molybdenum [Im-3m], pair of substitutional silicon (replacing molybdenum) and interstitial hydrogen atoms, 108-site cell, d_pair = 1.83 Å, 2 host neighbors in common, CN(H–Mo) = 3 by r2SCAN => V_rel(pair) − ΣV_rel(isolated defects) -0.3 Å³, maximum host-atom displacement 0.07 angstrom, Bader charge on Si -0.29 e, minimum Si-Mo distance 2.61 angstrom, displacement of Si from the ideal lattice site 0.22 angstrom, Bader charge on H -0.57 e
ruthenium [P63/mmc], pair of substitutional silicon (replacing ruthenium) and interstitial nitrogen atoms, pair at 1.71 Å in a cell of 96 lattice sites, no bridging host atoms, 4 Ru in the first shell of N by r2SCAN => V_rel(pair) − ΣV_rel(isolated defects) -1.1 Å³, maximum host-atom displacement 0.13 angstrom, Bader charge on Si 1.28 e, minimum Si-Ru distance 2.32 angstrom, displacement of Si from the ideal lattice site 0.48 angstrom, Bader charge on N -1.46 e
nickel monosilicide [Pnma], pair of oxygen atoms substituting for nickel in off-center positions, MnP-type structure, 96-site supercell, pair separation 2.31 Å, ideal site separation 2.65 Å, 1 shared host neighbour(s), each O coordinated by 3 Si by r2SCAN => V_rel(pair) − ΣV_rel(isolated defects) -1.9 Å³, maximum host-atom displacement 0.40 angstrom, Bader charge on O (lower of 2 distinct values) -1.73 e, Bader charge on O (higher of 2 distinct values) -1.72 e, nearest-neighbor O–Si distance (smaller of 2 distinct values) 1.75 angstrom, distance from oxygen to the closest silicon atom (greater of 2 distinct values) 1.77 angstrom